DFT results

DFT (PBE) run on zinc-blende CdTe (F-43m), neutral Cd interstitial, 32-atom cell finished: maximum change in position of a host atom = 0.097 angstrom